Computed values

[r²SCAN] MgCd6S7 (R3m): cell volume per atom = 25.0 A^3/atom
[rev-vdW-DF2] O₆PdPtSe₂ (P-1), -1% [001] uniaxial strain: hole conductivity effective mass (directional harmonic mean) = 2.180 m_0, ΔE vs. the undeformed cell = 0.131 meV per atom, uniaxial stress (tension positive) = -0.248 GPa